Simulation summary

Tl$_{3}$Zr$_{2}$Ge$_{2}$Te$_{2}$ [I4/mmm] by DFT-r2SCAN -> E$_{f}$ -0.58 eV atom⁻¹
ZrCoLi$_{2}$O$_{4}$ [I-4m2] by DFT-r2SCAN -> E$_{f}$ -2.48 eV atom⁻¹
LaOI [P4/nmm] by vdW-DF-cx -> E$_{f}$ -2.89 eV atom⁻¹
V$_{3}$HC$_{2}$O$_{2}$ [P-3m1] by DFT-PBE -> E$_{f}$ -1.08 eV atom⁻¹
BeZnNaF$_{5}$ [C2/c] by DFT-r2SCAN -> E$_{f}$ -3.06 eV atom⁻¹
Ir$_{2}$CoFe [P4/mmm] by DFT-r2SCAN -> E$_{f}$ -0.04 eV atom⁻¹
Cs3TlIn2 [C2/m] by DFT-PBE -> E$_{f}$ -0.13 eV atom⁻¹
BiLiCs$_{2}$F$_{6}$ [Fm-3m] by DFT-r2SCAN -> E$_{f}$ -2.86 eV atom⁻¹
TlCd$_{2}$PtPd$_{6}$ [Cmmm], spin polarisation off by DFT-r2SCAN -> E$_{f}$ -0.27 eV atom⁻¹
CsK3Se2 [P-3m1] by DFT-r2SCAN -> E$_{f}$ -1.26 eV atom⁻¹
Ni$_{3}$Cu$_{2}$O$_{8}$ [C2/m] by r2SCAN+U -> E$_{f}$ -0.74 eV atom⁻¹
LaIr4B4 [P42/nmc] by DFT-PBE -> E$_{f}$ -0.46 eV atom⁻¹
Na3(BF4)I2 [I-42m] by DFT-PBE -> E$_{f}$ -2.25 eV atom⁻¹
Bi2FeAlO6 [R3] by DFT-PBE -> E$_{f}$ -1.60 eV atom⁻¹
IrLiO$_{3}$ [C2/m] by DFT-r2SCAN -> E$_{f}$ -1.17 eV atom⁻¹
Heusler AlVCo$_{2}$ by r2SCAN+rVV10 -> E$_{f}$ -0.44 eV atom⁻¹